1. BiSb (bismuth antimonide) [R3m, rhombohedral]: PW91 min. optical phonon freq. at Γ (imag. as negative) 91.42 cm⁻¹
2. Cu6GaBi [P-6m2, hexagonal], +0.5% biaxial strain in the (0001) plane: DFT-PBE unit-cell parameter a 5.703 Å, c lattice constant 4.182 Å, mass density 9.306 g/cm^3, average distance from each atom to its closest neighbor 2.593 Å, d_min(Bi–first shell) 2.795 Å, longest Bi–X distance (X = first-shell neighbor) 2.851 Å
3. Ti3NbSi8 [C222, orthorhombic]: SevenNet-l3i5 (machine-learned potential) (remark: without LO-TO splitting) highest optical phonon frequency at Γ 435 cm⁻¹
4. Li2Ni2F7 [Ima2, orthorhombic]: PBE+U net magnetization 0.1 μB/atom
5. ZrTi2Nb2N5 [R3m]: PET-OMat-S (machine-learned potential) stiffness matrix element C44 166.4 GPa
6. ordered Cd0.5Hg0.5S0.5Te0.5 [Pmm2, orthorhombic]: DFT-r2SCAN mass density 6.460 g/cm^3, average distance from each atom to its closest neighbor 2.649 Å, unit-cell parameter a 4.428 Å, lattice parameter b 4.433 Å, c lattice constant 6.189 Å, average distance from the Cd site to its 6 nearest neighbors 3.187 Å
7. zinc-blende AlP [F-43m], +2.25% biaxial strain in the (001) plane, other dimensions held: DFT-PBE strain energy Es 11.73 meV/atom, average of the two in-plane principal stresses (tension taken as positive) 3.823 GPa
8. ordered Sn0.25Si0.75O2 [Immm, orthorhombic]: PBE+D3 computed VBM–CBM gap 2.9 eV